PBE run on Ti₄CN₃ (Cmmm), neutral carbon vacancy defect, pure-element reservoirs, 32-atom supercell finished: E_f = 0.98 eV
MACE-MPA-0 (machine-learned potential) run on CdGe₃S₄ (R3m) finished: formation energy = -0.30 eV atom⁻¹
PBE run on Na₂In₃SnPb₂ (Pmmm) finished: density of states within about 0.4 eV of the Fermi energy = 0.503 states/eV per atom, ΔE_mix vs. Pmmm Na₂In₃Pb₃ and Pmmm Na₂In₃Sn₃ = 2.006 meV per atom
PBE run on W₄Ta₃Mo (Pm) finished: calculated band gap Eg = 0.00 eV
r²SCAN run on Hf₂Zr₂TaNbN₆ (Amm2) finished: volume per atom = 11.5 Å^3/atom
MACE-MPA-0 (machine-learned potential) run on clinocervantite (SbO₂), (001) surface, thickness t = 11.7 Å finished: E_surf = 1.19 J/m^2
PET-OMAD-S (machine-learned potential) run on PtPdS₄, neutral platinum vacancy defect in a sheet, pure-element reservoirs, 36-atom supercell finished: E_f = 4.28 eV
r²SCAN run on H₂Zn₄AsPO₁₀ (P1) finished: mh* (harmonic average over directions) = 2.887 m_0